First-principles data

| crystal | space group | theory | result |
|---|---|---|---|
| NbVNi14 | P4/mmm | DFT-r2SCAN | states at the Fermi level per eV per atom of its element (Nb 4d) 0.26; states at the Fermi level per eV per atom of its element (V 3d) 0.68; states at the Fermi level per eV per atom of its element (Ni 3d) 0.86 |
| tetragonal MoFr2F5 | P4/mmm, no. 123 | r2SCAN+U | mean electron effective mass 0.53 m_e |
| orthorhombic PdZr4N2 | Cmcm, no. 63 | DFT-r2SCAN | elastic constant (C44) 82.1 GPa; elastic constant (C55) 112 GPa; elastic constant (C66) 113 GPa |
| orthorhombic AlIrNiY2 | Imm2, no. 44 | DFT-r2SCAN | volume 19.4 Å³/atom |
| monoclinic Nb3Ta8 | C2/m, no. 12 | DFT-r2SCAN | elastic constant (C44) 58.5 GPa; elastic constant (C55) 56.1 GPa; elastic constant (C66) 56.5 GPa; elastic constant (C15) -0.2 GPa; elastic constant (C25) -0.8 GPa; elastic constant (C35) 0.7 GPa |
| orthorhombic OsTbB4 | Pbam, no. 55 | DFT-r2SCAN | volume 10.2 Å³/atom |
| orthorhombic IrRu3V4 | Pmmm, no. 47 | DFT-r2SCAN | mean interband ε2 from 800 to 2500 nm 34 |
| orthorhombic ZnCo5Sc12 | Immm, no. 71 | DFT-r2SCAN | mean Bader basin volume (Sc) 14.5 Å³; mean Bader basin volume (Co) 26.7 Å³; mean Bader basin volume (Zn) 35.2 Å³ |
| monoclinic GaSe2 | Pm, no. 6 | r2SCAN + SOC | r2SCAN gap with the coupling 0.35 eV |
| monoclinic In3Y2ErTe6 | C2/m, no. 12 | r2SCAN+rVV10 | volume 33.0 Å³/atom |
| Ba3Pd4As4 | C2/m | DFT-r2SCAN | resistivity times mean free path along worst axis 42.7 ×10⁻¹⁶ Ω m² |
| MgCdS2 | P3m1 | r2SCAN shifted to the HSE06 gap | refractive index at 589 nm (across c) 2.20; refractive index at 589 nm (along c) 2.22 |
| orthorhombic SnAg3Y2 | Fmmm, no. 69 | DFT-r2SCAN | interband ε2 (0.5 eV) 93; interband ε2 (0.75 eV) 46; interband ε2 (1 eV) 28; interband ε2 (1.25 eV) 20; interband ε2 (1.5 eV) 18; interband ε2 (2 eV) 11 |
| tetragonal PaMn2O6 | I4/mmm, no. 139 | r2SCAN+U | electrons per atom (filled shells, Mn 3d) 4.9; band centre from the Fermi level (filled shells, Mn 3d) -4.22 eV; electrons per atom (filled shells, Pa 6d) 1.4; band centre from the Fermi level (filled shells, Pa 6d) -3.80 eV; electrons per atom (filled shells, Pa 5f) 1.4; band centre from the Fermi level (filled shells, Pa 5f) -2.22 eV |
| orthorhombic Sn5In6Sr | Immm, no. 71 | DFT-r2SCAN | reflectance (450 nm) 82 %; reflectance (550 nm) 81 %; reflectance (633 nm) 79 %; reflectance (650 nm) 78 % |
| orthorhombic Ir3TiZr2 | Immm, no. 71 | DFT-r2SCAN | shear modulus 84.3 GPa; Young's modulus 223 GPa; Poisson ratio 0.32; density 13 g/cm³; hydrostatic bulk modulus 209 GPa; universal anisotropy index 0.41 |
| monoclinic C5H4O2N2 | P2_1, no. 4 | r2SCAN + SOC | valence spin splitting 0.00 meV; conduction spin splitting 0.00 meV |
| monoclinic Y6GeSe2S3 | C2/m, no. 12 | DFT-r2SCAN | absorption of a small sphere in water (400 to 700 nm) 22 μm²/μm³; absorption of a small sphere in water (700 to 1350 nm) 22 μm²/μm³ |
| monoclinic ordered YGe0.5Si0.5 | P2_1/m, no. 11 | DFT-r2SCAN | permittivity at 633 nm (ε1) 6.5; permittivity at 633 nm (ε2) 13 |
| orthorhombic Ga3YSrO7 | Cmm2, no. 35 | DFT-r2SCAN | electrons per atom (filled shells, Y 4d) 1.1; band centre from the valence band top (filled shells, Y 4d) -2.16 eV; electrons per atom (filled shells, Ga 4s) 0.5; band centre from the valence band top (filled shells, Ga 4s) -4.96 eV; electrons per atom (filled shells, Ga 4p) 0.8; band centre from the valence band top (filled shells, Ga 4p) -2.86 eV |
| tetragonal Ga2FeLa2Ge4 | I4/mmm, no. 139 | DFT-r2SCAN | states at the Fermi level per eV per atom of its element (Ge 4p) 0.26 |
| tetragonal RhCo3La2As4 | P-4m2, no. 115 | DFT-r2SCAN | band centre from the Fermi level (filled shells, Rh 4d) -2.62 eV; electrons per atom (filled shells, As 4s) 1.5; band centre from the Fermi level (filled shells, As 4s) -11.64 eV; electrons per atom (filled shells, As 4p) 3.6; band centre from the Fermi level (filled shells, As 4p) -4.03 eV |
| BaGa2O4 | P6322 | DFT-r2SCAN | mean electron effective mass 0.39 m_e |
| LiCaGaN2 | P21/c | r2SCAN + SOC | valence spin splitting 0.00 meV; valence spin splitting coefficient α 0.00 eV Å; conduction spin splitting 0.00 meV; conduction spin splitting coefficient α 0.00 eV Å |
| hexagonal AlNiLa3S7 | P6_3, no. 173 | r2SCAN shifted to the HSE06 gap | refractive index at 589 nm (across c) 2.52; refractive index at 589 nm (along c) 2.55 |
| trigonal In2Ti3HfC2 | P3m1, no. 156 | DFT-r2SCAN | nearest neighbours (Ti–C) 2.13 Å; nearest neighbours (Hf–C) 2.24 Å; nearest neighbours (Ti–In) 3.02 Å |
| orthorhombic Au5Cu | Amm2, no. 38 | DFT-r2SCAN | reflectance (450 nm) 52 %; reflectance (550 nm) 60 %; reflectance (633 nm) 67 %; reflectance (650 nm) 71 % |
| orthorhombic MgY3 | Immm, no. 71 | DFT-r2SCAN | width of hyperbolic range 0.00 eV; mean interband ε2 from 800 to 2500 nm 28 |
| monoclinic ScMn2Tl3Te6 | C2/m, no. 12 | r2SCAN+rVV10 | theoretical band gap with spin-orbit coupling 0.00 eV |
| rhombohedral Sc6BiO12 | R-3, no. 148 | DFT-r2SCAN | electrons per atom (filled shells, Bi 6s) 0.9; band centre from the Fermi level (filled shells, Bi 6s) -8.41 eV; electrons per atom (filled shells, Bi 6p) 1.1; band centre from the Fermi level (filled shells, Bi 6p) -3.98 eV; electrons per atom (filled shells, Sc 3d) 1.2; band centre from the Fermi level (filled shells, Sc 3d) -2.26 eV |
| hexagonal Al2La2I | P6_3/mmc, no. 194 | r2SCAN+rVV10 | width of hyperbolic range 0.13 eV; mean interband ε2 from 800 to 2500 nm 18 |
| rhombohedral PaKS3 | R-3, no. 148 | DFT-HSE06 | theoretical least direct gap 2.93 eV; theoretical band gap with spin-orbit coupling 2.74 eV; theoretical least direct gap with spin-orbit coupling 2.74 eV |